According to r²SCAN, Ge2Mg5Sr in No. 71 has a V/N of 23.4 Å^3/atom.
According to r²SCAN, HLaSe in No. 194 has a V/N of 19.8 Å^3/atom.